Computed values

- rhenium phosphide ReP<sub>3</sub> (Pnma, No. 62): HSE06+SOC undoped a-axis Seebeck coefficient at room temperature -79 μV/K, undoped a-axis Seebeck coefficient at 600 K -52 μV/K, undoped a-axis Seebeck coefficient at 900 K -37 μV/K, Seebeck tensor component S<sub>bb</sub> at room temperature without doping 320 μV/K, Seebeck tensor component S<sub>bb</sub> at 600 K without doping -31 μV/K, Seebeck tensor component S<sub>bb</sub> at 900 K without doping -117 μV/K
- In4As3P (Pmm2): HSE06+SOC intrinsic S at room temperature -810 μV/K
- lithium beryllium antimonide LiBeSb (P6<sub>3</sub>mc, No. 186): HSE06+SOC intrinsic S at 600 K -28 μV/K
- Ca<sub>2</sub>Ga<sub>2</sub>Se<sub>2</sub>S<sub>3</sub> (P-3m1, No. 164): r2SCAN+SOC intrinsic S at 600 K -866 μV/K
- cadmium beryllium telluride CdBeTe<sub>2</sub> (Pmn2<sub>1</sub>, No. 31): HSE06+SOC undoped a-axis Seebeck coefficient at 900 K 498 μV/K, Seebeck tensor component S<sub>bb</sub> at 900 K without doping -1173 μV/K, Seebeck coefficient S<sub>c</sub> of the undoped material at 900 K 213 μV/K
- Li-Zn-Sn compound Li<sub>3</sub>Zn<sub>2</sub>Sn<sub>4</sub> (P6<sub>3</sub>/mmc, No. 194): HSE06+SOC intrinsic S at room temperature 6 μV/K
- trigonal GeSb<sub>4</sub>Te<sub>7</sub>: r2SCAN+SOC (remark: The undoped crystal's own electrons and holes change the coefficient by 10 μV/K or more up to 10¹⁸ per cm³ at 300 K, up to 10¹⁹ at 600 K and up to 10²⁰ at 900 K, and the second set's often at heavier doping and lower temperature too. Those values hang on the gap, and on giving electrons and holes the same relaxation time. r2SCAN usually makes a gap too narrow. HSE06 gives these bands a gap of 0.10 eV) undoped a-axis Seebeck coefficient at 600 K 46 μV/K, undoped a-axis Seebeck coefficient at 900 K 39 μV/K, Seebeck coefficient S<sub>c</sub> of the undoped material at 600 K 269 μV/K
- bismuth scandium selenide Bi<sub>3</sub>ScSe<sub>6</sub> (P2<sub>1</sub>/m, No. 11): r2SCAN+SOC (remark: The undoped crystal's own electrons and holes change the coefficient by 10 μV/K or more up to 10¹⁹ per cm³ at 600 K and up to 10²⁰ at 900 K, and the second set's often at heavier doping and lower temperature too. Those values, of which some even have their sign reversed, hang on the gap, and on giving electrons and holes the same relaxation time. r2SCAN usually makes a gap too narrow. HSE06 gives these bands a gap of 0.56 eV) Seebeck coeff. (intrinsic, 2nd most conductive direction, 900 K) 20 μV/K
- hafnium aluminum carbide HfAl<sub>4</sub>C<sub>4</sub> (P-3m1, No. 164): r2SCAN+SOC (remark: The undoped crystal's own electrons and holes change the coefficient by 10 μV/K or more up to 10²¹ per cm³ at 300 K, up to 10²¹ at 600 K and up to 10²¹ at 900 K, and the second set's often at heavier doping and lower temperature too. Those values, of which some even have their sign reversed, hang on the overlap, and on giving electrons and holes the same relaxation time. r2SCAN can close a real gap) intrinsic S at 900 K -1 μV/K
- tellurantimony (Sb<sub>2</sub>Te<sub>3</sub>): HSE06+SOC undoped a-axis Seebeck coefficient at 600 K -4 μV/K, undoped a-axis Seebeck coefficient at 900 K 1 μV/K
- Ba2Cd2As3 (C2/m): r2SCAN+SOC (remark: The undoped crystal's own electrons and holes change the coefficient by 10 μV/K or more up to 10¹⁹ per cm³ at 600 K and up to 10¹⁹ at 900 K, and the second set's often at heavier doping and lower temperature too. Those values hang on the gap, and on giving electrons and holes the same relaxation time. r2SCAN usually makes a gap too narrow. HSE06 gives these bands a gap of 0.65 eV) intrinsic Seebeck coefficient along the direction of highest electrical conductivity at room temperature 77 μV/K, intrinsic Seebeck coefficient along the direction of highest electrical conductivity at 600 K 50 μV/K, Seebeck coeff. (intrinsic, 2nd most conductive direction, 300 K) -322 μV/K, Seebeck coeff. (intrinsic, 2nd most conductive direction, 600 K) -163 μV/K
- strontium palladium phosphide Sr<sub>2</sub>Pd<sub>3</sub>P<sub>3</sub> (Immm, No. 71): r2SCAN+SOC (remark: The undoped crystal's own electrons and holes change the coefficient by 10 μV/K or more up to 10²¹ per cm³ at 300 K, up to 10²¹ at 600 K and up to 10²¹ at 900 K, and the second set's often at heavier doping and lower temperature too. Those values, of which some even have their sign reversed, hang on the overlap, and on giving electrons and holes the same relaxation time. r2SCAN can close a real gap) undoped a-axis Seebeck coefficient at room temperature -4 μV/K, undoped a-axis Seebeck coefficient at 600 K -5 μV/K, undoped a-axis Seebeck coefficient at 900 K -6 μV/K, Seebeck tensor component S<sub>bb</sub> at room temperature without doping -2 μV/K, Seebeck tensor component S<sub>bb</sub> at 600 K without doping -6 μV/K
- GeIr<sub>2</sub>Se<sub>5</sub> (P2/m, No. 10): HSE06+SOC intrinsic S at 600 K -306 μV/K
- PtN<sub>2</sub>S<sub>2</sub> (C2/m, No. 12): r2SCAN+SOC intrinsic Seebeck coefficient along the direction of highest electrical conductivity at 900 K -652 μV/K, Seebeck coeff. (intrinsic, 2nd most conductive direction, 900 K) -617 μV/K, thermopower S at 900 K (undoped, direction of third-highest electrical conductivity) -781 μV/K
- As8Te9 (R-3m): r2SCAN+SOC (remark: The undoped crystal's own electrons and holes change the coefficient by 10 μV/K or more up to 10¹⁹ per cm³ at 300 K, up to 10²⁰ at 600 K and up to 10²⁰ at 900 K, and the second set's often at heavier doping and lower temperature too. Those values, of which some even have their sign reversed, hang on the overlap, and on giving electrons and holes the same relaxation time. r2SCAN can close a real gap. HSE06 gives these bands no gap) intrinsic S at 600 K -19 μV/K, intrinsic S at 900 K -35 μV/K
- LaAsTe (Pnma, No. 62): r2SCAN+SOC (remark: The undoped crystal's own electrons and holes change the coefficient by 10 μV/K or more up to 10¹⁸ per cm³ at 300 K, up to 10¹⁹ at 600 K and up to 10²⁰ at 900 K, and the second set's often at heavier doping and lower temperature too. Those values hang on the gap, and on giving electrons and holes the same relaxation time. r2SCAN usually makes a gap too narrow. HSE06 gives these bands a gap of 0.39 eV) undoped a-axis Seebeck coefficient at room temperature 32 μV/K
- ytterbium lead oxide Yb<sub>3</sub>PbO (Pm-3m, No. 221): HSE06+SOC intrinsic S at room temperature -11 μV/K, intrinsic S at 600 K -27 μV/K, intrinsic S at 900 K -30 μV/K
- lithium barium antimonide LiBaSb (P6<sub>3</sub>/mmc, No. 194): HSE06+SOC intrinsic S at 600 K -1 μV/K
- ZrCuSiP (P4/nmm, No. 129): r2SCAN+SOC (remark: The undoped crystal's own electrons and holes change the coefficient by 10 μV/K or more up to 10²¹ per cm³ at 300 K, up to 10²¹ at 600 K and up to 10²¹ at 900 K, and the second set's often at heavier doping and lower temperature too. Those values, of which some even have their sign reversed, hang on the overlap, and on giving electrons and holes the same relaxation time. r2SCAN can close a real gap. HSE06 gives these bands no gap) undoped a-axis Seebeck coefficient at room temperature -7 μV/K, Seebeck coefficient S<sub>c</sub> of the undoped material at room temperature -3 μV/K
- Hf2TlC (P63/mmc): r2SCAN+SOC (remark: The undoped crystal's own electrons and holes change the coefficient by 10 μV/K or more up to 10²¹ per cm³ at 300 K, up to 10²¹ at 600 K and up to 10²¹ at 900 K, and the second set's often at heavier doping and lower temperature too. Those values hang on the overlap, and on giving electrons and holes the same relaxation time. r2SCAN can close a real gap. HSE06 gives these bands no gap) Seebeck coefficient S<sub>c</sub> of the undoped material at 600 K -2 μV/K
- barium rhodium silicide BaRh<sub>2</sub>Si<sub>9</sub> (C2/c, No. 15): HSE06+SOC thermopower S at 600 K (undoped, direction of third-highest electrical conductivity) 9 μV/K, thermopower S at 900 K (undoped, direction of third-highest electrical conductivity) -24 μV/K
- Ba6Hf5S16 (I4/mmm): HSE06+SOC intrinsic S at 600 K -771 μV/K
- titanium nickel bismuth antimonide Ti<sub>3</sub>Ni<sub>4</sub>Bi<sub>2</sub>Sb<sub>2</sub> (I-42m, No. 121): HSE06+SOC intrinsic S at room temperature 71 μV/K
- CuIn<sub>2</sub>AsS<sub>2</sub> (I-4m2, No. 119): HSE06+SOC undoped a-axis Seebeck coefficient at 600 K -382 μV/K, undoped a-axis Seebeck coefficient at 900 K -242 μV/K, Seebeck coefficient S<sub>c</sub> of the undoped material at 600 K -430 μV/K, Seebeck coefficient S<sub>c</sub> of the undoped material at 900 K -288 μV/K
- bismuth tin sulfide Bi<sub>4</sub>SnS<sub>7</sub> (P-3m1, No. 164): HSE06+SOC Seebeck coefficient S<sub>c</sub> of the undoped material at room temperature 362 μV/K, Seebeck coefficient S<sub>c</sub> of the undoped material at 600 K 299 μV/K, Seebeck coefficient S<sub>c</sub> of the undoped material at 900 K 306 μV/K
- tungsten selenide WSe<sub>2</sub> (P-6m2, No. 187): HSE06+SOC undoped a-axis Seebeck coefficient at 900 K 18 μV/K, Seebeck coefficient S<sub>c</sub> of the undoped material at 900 K -718 μV/K
- bismuth telluride Bi<sub>2</sub>Te<sub>3</sub> (P-3m1, No. 164): r2SCAN+SOC (remark: The undoped crystal's own electrons and holes change the coefficient by 10 μV/K or more up to 10¹⁹ per cm³ at 300 K, up to 10²⁰ at 600 K and up to 10²⁰ at 900 K, and the second set's often at heavier doping and lower temperature too. Those values, of which some even have their sign reversed, hang on the gap, and on giving electrons and holes the same relaxation time. r2SCAN usually makes a gap too narrow. HSE06 gives these bands a gap of 0.11 eV) intrinsic S at 900 K -24 μV/K
- TlCuHfSe3 (Cmcm): HSE06+SOC intrinsic S at 900 K 1 μV/K
- copper indium zirconium sulfide CuInZrS<sub>3</sub> (Cmcm, No. 63): r2SCAN+SOC (remark: The undoped crystal's own electrons and holes change the coefficient by 10 μV/K or more up to 10¹⁸ per cm³ at 600 K and up to 10¹⁹ at 900 K, and the second set's often at heavier doping and lower temperature too. Those values hang on the gap, and on giving electrons and holes the same relaxation time. r2SCAN usually makes a gap too narrow. HSE06 gives these bands a gap of 1.14 eV) Seebeck coefficient S<sub>c</sub> of the undoped material at room temperature 803 μV/K
- LaSeF (P6<sub>3</sub>/mmc, No. 194): r2SCAN+SOC intrinsic S at 900 K -390 μV/K
- TeSe<sub>5</sub> (C2, No. 5): r2SCAN+SOC (remark: The undoped crystal's own electrons and holes change the coefficient by 10 μV/K or more up to 10¹⁸ per cm³ at 900 K, and the second set's often at heavier doping and lower temperature too. Those values hang on the gap, and on giving electrons and holes the same relaxation time. r2SCAN usually makes a gap too narrow. HSE06 gives these bands a gap of 1.30 eV) intrinsic S at 600 K -118 μV/K, intrinsic S at 900 K 20 μV/K
- Ge<sub>5</sub>Te<sub>4</sub>Se (I4/mmm, No. 139): HSE06+SOC Seebeck coefficient S<sub>c</sub> of the undoped material at 600 K 57 μV/K, Seebeck coefficient S<sub>c</sub> of the undoped material at 900 K 38 μV/K